Computed values

r2SCAN+rVV10 predicts that wurtzite Al0.67Sc0.33N doped with 8.33% Y on the cation sites ((0001) film, biaxial strain ε = +2%, one quasi-random cation arrangement in an Al28Sc16Y4N48 cell) (remark: not checked against measurements) has a piezoelectrically stiffened longitudinal sound velocity along the c axis of 8.08 km s⁻¹.
r2SCAN with semicore states predicts that an In atom (bonded to 6 O at 2.11 to 2.32 Å) in amorphous 4:1:1 indium-gallium-zinc oxide (quenched sample no. 3, free of defects) (remark: such values missed their lab check, which had only other elements; a learned potential made the glass) has an indium-115 quadrupolar coupling C_Q of -237 MHz.